First-principles data

Compound, Space group, Case, Method, Result
ZrO2, P42/nmc, Ni on Zr's site, DD-RSH-CAM, nearest-neighbor Ni-O distance (charge state +6) 1.84 Å; displacement of Ni from the lattice site in charge state +6 0.59 Å; nearest-neighbor Ni-O distance (charge state +5) 1.88 Å; displacement of Ni from the lattice site in charge state +5 0.56 Å; nearest-neighbor Ni-O distance (charge state +3) 1.88 Å; displacement of Ni from the lattice site in charge state +3 0.42 Å
Si2ON2, Cmc21, Ni on Si's site, DFT-HSE06, nearest-neighbor Ni-O distance (charge state +1) 1.74 Å; displacement of Ni from the lattice site in charge state +1 0.11 Å; nearest-neighbor Ni-O distance (charge state 0) 1.77 Å; displacement of Ni from the lattice site in charge state 0 0.11 Å; nearest-neighbor Ni-O distance (charge state -1) 1.78 Å; displacement of Ni from the lattice site in charge state -1 0.10 Å